crystal, space group, system, theory, result
monoclinic InGaZnO4 (indium gallium zinc oxide), P2/m, "substitutional Y on the Ga site (Y_Ga), 0 charge state, Ga and Zn arranged in ordered rows", r2SCAN meta-GGA, "avg. Bader charge (2 Ga sites, 3.4 Å from defect center) 1.92 e; net atomic charge from Bader analysis for one In atom 3.7 Å from the center of the defect 1.94 e; avg. Bader charge (4 O sites, 4.0 Å from defect center) -1.30 e; net atomic charge from Bader analysis for one Ga atom 4.6 Å from the center of the defect 1.93 e"
beta-Ga2O3, -, "substitutional Rh on the Ga site (Rh_Ga), charge 0, on the Ga site with 6 O at 1.94 to 2.07 Å, atom: Ga with 4 O at 1.83 to 1.87 Å, 3.4 Å from the defect", r2SCAN meta-GGA, ground-state Bader charge of Ga 1.91 e; shift in the QTAIM atomic charge of Ga from its value in the defect-free crystal 0.00 e
wurtzite GaN, P63mc, "substitutional As on the N site next to substitutional As on the N site (As_N–As_N), charge 0, atom: Ga with 2 N at 1.91 Å and 2 As at 2.25 to 2.26 Å, 2.3 Å from the defect", r2SCAN meta-GGA, ground-state Bader charge of Ga 1.18 e; shift in the QTAIM atomic charge of Ga from its value in the defect-free crystal -0.43 e